Crystal	Space group	Functional	Density of states within about 0.4 eV of the Fermi level [states/eV per atom]
Au3Ga3Sb2	Pmm2	PBEsol	0.376